compound; functional; remark; result
a-Ga16Ge45Se39 (at.%); r²SCAN with HSE06's shift; "a learned potential made the glass; this method failed a lab check: Tauc gap, between like materials"; theoretical Eg (Tauc) 0.785 eV
a-Hf0.58Zr0.28La0.14O0.89N0.7; r²SCAN with HSE06's shift; a learned potential made the glass; "theoretical Eg (Tauc) 3.140 eV; optical constant n at 633 nm 2.452"
a-TiO2–HfO2–SrO (58 mol% TiO2, 31 mol% HfO2, 11 mol% SrO); r²SCAN with HSE06's shift; a learned potential made the glass; "theoretical Eg (Tauc) 4.240 eV; optical constant n at 633 nm 2.216"
a-HfO2–Ta2O5–Sc2O3 (74.2 mol% HfO2, 19.5 mol% Ta2O5, 6.3 mol% Sc2O3); r²SCAN with HSE06's shift; a learned potential made the glass; "theoretical Eg (Tauc) 4.940 eV; optical constant n at 633 nm 2.115"